Computed values

| crystal | space group | system | theory | remark | highest zone-center phonon frequency [cm-1] |
|---|---|---|---|---|---|
| TaTiNb<sub>4</sub>Si<sub>4</sub> | P4/m, tetragonal | +0.5% biaxial strain in the (001) plane | GGA-PBEsol | without LO-TO splitting | 475 |
| BaAu<sub>2</sub>BAs | I4mm, tetragonal | - | PET-OMat-S (machine-learned potential) | without LO-TO splitting | 652 |